{"formula": "Fm-3m LuS(100) on Im-3m Ir3Ge7(100)", "xc": "r2SCAN+rVV10", "work of separation [J/m²]": 2.09, "shortest distance across [Å]": 2.29, "contact potential [eV]": -2.34}
{"formula": "Ti3SiC2(0001)/SrTiO3(100) Schottky contact", "xc": "r2SCAN+rVV10 with HSE06 band edges", "remark": "this method failed a lab check: a barrier's change between two metals on one substrate", "electron barrier [eV]": 0.0888, "hole barrier [eV]": 3.25}
{"formula": "Zn2PN3(100)/CdF2(110)", "xc": "r2SCAN+rVV10 with HSE06 band edges", "valence offset (film less substrate) [eV]": 2.85, "conduction offset (film less substrate) [eV]": 1.84}
{"formula": "HoMg(100)/Y3Al5O12(100) interface", "xc": "r2SCAN+rVV10", "shortest distance across [Å]": 2.10, "interface dipole [eV]": 0.460}
{"formula": "TiO2(101) (I4_1/amd)/SrBi2O4(100)", "xc": "r2SCAN+rVV10 with HSE06 band edges", "valence offset (film less substrate) [eV]": -1.22, "conduction offset (film less substrate) [eV]": -1.16}
{"formula": "CaTiO3(100)/Si(110), coincidence cell 3", "xc": "r2SCAN+rVV10 with HSE06 band edges", "valence offset (film less substrate) [eV]": -2.74, "conduction offset (film less substrate) [eV]": 0.0719}
{"formula": "Cu(111)/K2Se(111) interface", "xc": "r2SCAN+rVV10", "shortest distance across [Å]": 2.55, "interface dipole [eV]": 4.02}
{"formula": "MgCl2/Cu2WS4 van der Waals heterostructure", "xc": "r2SCAN+rVV10 with HSE06 band edges", "remark": "this method failed a lab check: barrier for holes", "hole barrier from the lower sheet into the upper [eV]": 2.83}
{"formula": "In2Si2O7(010)/MgCl2(0001) interface", "xc": "r2SCAN+rVV10", "work of separation [J/m²]": 0.315, "shortest distance across [Å]": 2.78, "interface dipole [eV]": 0.492}
{"formula": "TiN(100)/Bi2GeTe4(0001) Schottky contact", "xc": "r2SCAN+rVV10 with HSE06 band edges", "remark": "this method failed a lab check: a barrier's change between two metals on one substrate", "hole barrier [eV]": 1.06}
{"formula": "thortveitite-type In2Si2O7", "xc": "DFT-r2SCAN", "density [g/cm³]": 5.01, "energy above competing phases [meV/atom]": -22, "cohesive energy [eV/atom]": 5.60, "measured": "density 5112 kg/m³"}
{"formula": "FeP2(010)/RuAl2(111), coincidence cell 3", "xc": "r2SCAN+rVV10 with HSE06 band edges", "valence offset (film less substrate) [eV]": -1.43, "conduction offset (film less substrate) [eV]": -0.408}
{"formula": "MoSeS/HfSeS van der Waals heterostructure", "xc": "r2SCAN+rVV10 with HSE06 band edges", "remark": "this method failed a lab check: barrier for holes", "hole barrier from the lower sheet into the upper [eV]": 0.161}
{"formula": "zircon-structured HfSiO4(100)/CuAu(101) interface", "xc": "r2SCAN+rVV10", "remark": "this method failed a lab check: a work of adhesion's change between two substrates", "work of separation [J/m²]": 0.710, "work of adhesion (at most twice the metal's surface energy) [J/m²]": 0.714, "contact angle [degrees]": 120}
{"formula": "RbHoO2(0001)/Ge(111) interface", "xc": "r2SCAN+rVV10", "work of separation [J/m²]": 0.494, "shortest distance across [Å]": 3.72, "interface dipole [eV]": -3.82}
{"formula": "AlPSb (56.25% Sb)/InAlAs (62.5% In) heterojunction, coherently strained to (001)-oriented In0.625Al0.375As", "xc": "HSE06 + spin-orbit coupling", "electron barrier from the first layer into the second [eV]": -0.358, "hole barrier from the first layer into the second [eV]": 0.174, "calculated first layer's gap [eV]": 1.32, "calculated second layer's gap [eV]": 1.13}